We ran r²SCAN on an O vacancy holding one H in amorphous Ga-Sn oxide (Ga:Sn = 1:1) (mean over sites) (remark: a learned potential made the glass; not checked against measurements; the RPA puts such levels lower in energy; some of its traps are shallow in r2SCAN, and may ionise in a larger cell; at some sites another trap is over 1 eV lower) and found that its transition level ε(1+/1−) measured down from the CBM is -0.74 eV and its trap depth below E_C of the (+1/-1) level, after any downhill migration hop in each charge state is -0.89 eV. When the F dopant at the O site of amorphous Ga-Zn-O with cation ratio Ga:Zn = 5:1 (on a threefold-coordinated O site with Ga (1.81, 1.92 Å) and Zn (2.02 Å) neighbors in the pristine host) is calculated with DD-PBE0 (remark: a learned potential made the glass; not checked against measurements; one site in one model; the ion has left its site, so it's more like an interstitial near a neutral vacancy), the transition level ε(1+/1−) measured down from the CBM is 0.08 eV. We ran HISS on an O vacancy in amorphous In-Ga-Zn oxide (In:Ga:Zn = 10:1:1) (mean over sites) (remark: a learned potential made the glass; not checked against measurements; leaves out sites that trap nothing, so probably too deep for the whole film; some of its traps are shallow in r2SCAN, and may ionise in a larger cell) and found that its transition level ε(2+/0) measured down from the CBM is -0.33 eV. We ran HSE06 (relaxed in HSE06) on the Cl dopant at the O site of amorphous Ga-Zn-O with cation ratio Ga:Zn = 1:5 (on a threefold-coordinated O site with Ga (1.80, 1.82 Å) and Zn (1.96 Å) neighbors in the pristine host) (remark: a learned potential made the glass; not checked against measurements; one site in one model; one of its charges may have a lower form; the ion has left its site, so it's more like an interstitial near a neutral vacancy; includes a lasting rearrangement of the glass) and found that its transition level ε(1+/1−) measured down from the CBM is -0.46 eV. We ran HISS on H_i defect in amorphous In-Si-Zn oxide, cation ratio In:Si:Zn = 3:1:2 (sample #3, 145 atoms) (remark: a learned potential made the glass; not checked against measurements) and found that its depth of the (+1/-1) level below the conduction band edge with each charge state at its most stable site and only the hydride counted at -1 is -0.17 eV and its (+1/-1) charge transition level below the conduction band minimum, between the most stable site of each charge state is 0.03 eV. When vacant O site in amorphous In–Zn oxide (In:Zn = 1:1) (3-site average, local environment of the O site: 4 In) is calculated with HSE06 (remark: a learned potential made the glass; not checked against measurements; the RPA puts such levels lower in energy; leaves out sites that trap nothing; some of its traps are shallow in r2SCAN, and may ionise in a larger cell), the trap depth below E_C of the (+2/0) level, after any downhill migration hop in each charge state is -0.36 eV. When substitutional F at the O site in a-InGaZnO with In:Ga:Zn = 2:1:1 (on a threefold-coordinated O site with Ga (1.86, 1.90 Å) and In (2.05 Å) neighbors in the pristine host) is calculated with DD-PBE0 (remark: a learned potential made the glass; not checked against measurements; one site in one model; one of its charges may have a lower form; includes a lasting rearrangement of the glass), the transition level ε(1+/1−) measured down from the CBM is 0.07 eV. When interstitial O in amorphous In-Ga-Zn oxide (In:Ga:Zn = 2:1:2) (at a site where it rests at charge 0 as a peroxide ion, with O bonded to Zn at 1.99 Å, Zn at 2.05 Å, and O bonded to Ga at 2.10 Å, In at 2.24 Å, Zn at 2.25 Å) is calculated with DD-PBE0 (remark: a learned potential made the glass; not checked against measurements, and a related check on crystals missed; one site in one model), the transition level ε(0/2−) measured down from the CBM is 1.21 eV. We ran r²SCAN on F on O's site in amorphous In-Zn oxide (In:Zn = 1:5) (at an O site originally bonded to Zn at 1.93 Å, Zn at 1.99 Å, Zn at 2.04 Å, Zn at 2.07 Å) (remark: a learned potential made the glass; not checked against measurements; one site in one model; one of its charges may have a lower form; in a larger cell the conduction band may take its electrons) and found that its transition level ε(1+/1−) measured down from the CBM is -1.50 eV. We ran HSE06 (relaxed in HSE06) on interstitial hydrogen in amorphous indium tin oxide (In:Sn = 5:1) (average of all samples) (remark: a learned potential made the glass; not checked against measurements; the RPA puts such levels lower in energy) and found that its depth of the (+1/-1) level below the conduction band edge with each charge state at its most stable site and only the hydride counted at -1 is -1.42 eV. When Ti on Ge's site in α-GeSe (Pnma) is calculated with HSE06 (remark: less sure for a partly filled d or f shell; a charge may not be stable; this method missed its lab check), the transition level ε(0/2−) measured down from the CBM is 0.01 eV. We ran HSE06 on interstitial oxygen in amorphous indium zinc oxide (In:Zn = 1:3) (at a site where it rests at charge 0 as a peroxide ion, with O bonded to Zn at 2.01 Å, Zn at 2.09 Å, In at 2.21 Å, and O bonded to Zn at 1.97 Å, In at 2.15 Å) (remark: a learned potential made the glass; not checked against measurements, and a related check on crystals missed; a single hole may be bound too weakly; one site in one model) and found that its transition level ε(0/1−) measured down from the CBM is -0.07 eV, its transition level ε(1−/2−) measured down from the CBM is 0.97 eV, its transition level ε(0/1−) measured from the VBM is 2.21 eV and its transition level ε(1−/2−) measured from the VBM is 1.17 eV. We ran r²SCAN on O-site vacancy in amorphous quaternary In–Hf–Zn–O, In:Hf:Zn = 3:1:2 (mean value over the sites) (remark: a learned potential made the glass; not checked against measurements; the RPA puts such levels lower in energy; some of its traps are shallow in r2SCAN, and may ionise in a larger cell; leaves out sites that trap nothing; at some sites another trap is over 1 eV lower) and found that its transition level ε(2+/0) measured down from the CBM is -0.49 eV, its trap depth below E_C of the (+2/0) level, after any downhill migration hop in each charge state is -0.58 eV and its +2/0 transition level below the conduction band, with both charges kept at one site is -0.09 eV. We ran HSE06 (relaxed in HSE06) on an O vacancy holding one H in amorphous In-W oxide (In:W = 14:1) (mean over sites) (remark: a learned potential made the glass; not checked against measurements; the RPA puts such levels lower in energy; single trapped electrons weren't searched, and may be lower in hybrids; some of its traps are shallow in r2SCAN, and may ionise in a larger cell; leaves out sites that trap nothing; at some sites another trap is over 1 eV lower) and found that its transition level ε(1+/1−) measured down from the CBM is -1.12 eV and its trap depth below E_C of the (+1/-1) level, after any downhill migration hop in each charge state is -1.21 eV. When the Cl dopant at the O site of amorphous In-Ga-O with cation ratio In:Ga = 1:2 (on the site of a host O formerly bound to Ga (1.88 Å), Ga (1.94 Å), Ga (2.03 Å) and Ga (2.07 Å)) is calculated with HSE06 (relaxed in HSE06) (remark: a learned potential made the glass; not checked against measurements; one site in one model; one of its charges may have a lower form; includes a lasting rearrangement of the glass), the transition level ε(1+/1−) measured down from the CBM is -0.66 eV. We ran HSE06 on interstitial hydrogen in amorphous indium germanium oxide (In:Ge = 5:1) (sample #1, 155 atoms) (remark: a learned potential made the glass; not checked against measurements; the RPA puts such levels lower in energy) and found that its depth of the (+1/-1) level below the conduction band edge with each charge state at its most stable site and only the hydride counted at -1 is -1.18 eV.